DFT results

H₃PO₄-assisted hydrolysis of the Si–N bond in the silicon nitride cluster model Si(NHSiH₃)(NH₂)₂-NH₂ in aqueous solution, associative pathway, 3 additional explicit waters, etchant concentration 1 mol/L by ωB97M-V/C-PCM//B3LYP-D4 (remark: this method missed its lab check; ωB97M-V's Si-N barriers are far below those from measured etch rates) => overall free-energy barrier ΔG‡ (25 °C, largest climb from the reactants or any earlier minimum) 26.6 kJ mol⁻¹, decadic logarithm of the Eyring–Polanyi rate per bond in s⁻¹ at 25 °C with etchant at 1 mol dm⁻³ 8.1